Calculated properties

At the DFT-LDA level, monoclinic C6H4N2O (P21/c) (at 1 GPa) shows a calculated direct band gap of 2.502 eV. At the r2SCAN meta-GGA level, trigonal ReMoTiS6 (P3m1) shows a density of states within about 0.2 eV of the Fermi energy of 0.335 states/eV per atom, a spin polarization ratio near the Fermi energy of 47.35 % and a maximum local spin moment of 0.486 μ_B. At the DFT (PBEsol) level, Cd3Zn4SSe6 (Cm) shows a mean atomic volume of 24.2 Å^3/atom. According to ωB97X, rhombohedral BiNaSTe (R3m) has a calculated direct band gap of 6.501 eV. According to HSE06 hybrid DFT, tetragonal Ir5Rh3 (I-4m2) has a density of states within about 0.2 eV of the Fermi energy of 0.690 states/eV per atom. According to r2SCAN meta-GGA, rhombohedral Al2Co4FeW (R-3m) has an E_f of -0.33 eV/atom. According to r²SCAN+D3(BJ), TiSn3SSe7 (P3m1) (at 2 GPa) has an a-axis length of 3.713 Å, a unit cell dimension c of 23.60 Å, a crystal density of 5.828 g/cm^3, an average nearest-neighbor distance of 2.635 Å, a shortest Sn nearest-neighbour distance of 2.583 Å and a longest center-to-vertex distance in the Sn coordination polyhedron of 2.675 Å. At the HISS level, orthorhombic PbCdO2 (Pmm2) (at 8 GPa) shows a calculated band gap of 2.09 eV.